DFT results

With DFT (r2SCAN), we obtain for Nb₅VMo₆Si₄ in C2 an average distance from V to its 14 nearest neighbors of 2.858 Å and an average distance from Nb to its 14 nearest neighbors of 2.884 Å.